Calculated properties

Compound  Space group  Case  Theory  Static dielectric constant εs (AMSET input)  Effective polar optical phonon energy ħω_po [meV]
BiAlBr6  R3, no. 146  temperature: 300, bands: hse06, carriers: holes, doping: 19  phonons at Γ and the response to a field (r2SCAN+rVV10)  9.7  23
orthorhombic SiP2  Pnma, no. 62  temperature: 300, bands: hse06, carriers: holes, doping: 19  phonons at Γ and the response to a field (r2SCAN)  8.5  52
Cs2LiBiBr6  Fm-3m, no. 225  temperature: 300, bands: hse06, carriers: holes, doping: 19  phonons at Γ and the response to a field (r2SCAN+rVV10)  13.9  22
Li6MgO4  P42/nmc, no. 137  temperature: 300, bands: hse06, carriers: holes, doping: 19  phonons at Γ and the response to a field (r2SCAN)  7.7  76
KTaN2  Pna21, no. 33  temperature: 300, bands: hse06, carriers: holes, doping: 19  phonons at Γ and the response to a field (r2SCAN)  10.7  57
CuBe2BS4  Pmn21, no. 31  -  phonons at Γ and the response to a field (r2SCAN)  7.8  74
ZrSe2S  P21/m  temperature: 300, bands: hse06, carriers: electrons, doping: 19  phonons at Γ and the response to a field (r2SCAN+rVV10)  13.1  29
MgGa2Te4  P-42m, no. 111  temperature: 300, carriers: electrons, doping: 19  phonons at Γ and the response to a field (r2SCAN+rVV10)  10.6  25
LuCuCd2Se4  P3m1  temperature: 300, carriers: electrons, doping: 19  phonons at Γ and the response to a field (r2SCAN+rVV10)  12.4  23
GaSi6SCl  P3m1  temperature: 300, bands: hse06, carriers: electrons, doping: 19  phonons at Γ and the response to a field (r2SCAN+rVV10)  9.1  30
ZnBe4S5  P21  -  phonons at Γ and the response to a field (r2SCAN)  7.5  60
beta-Si3N4  -  temperature: 300, bands: hse06, carriers: electrons, doping: 19  phonons at Γ and the response to a field (r2SCAN)  7.7  104
r-BS  -  temperature: 300, carriers: holes, doping: 19  phonons at Γ and the response to a field (r2SCAN+rVV10)  6.4  85
ZnSiN2  I-42d, no. 122  temperature: 300, carriers: electrons, doping: 19  phonons at Γ and the response to a field (r2SCAN+rVV10)  9.1  81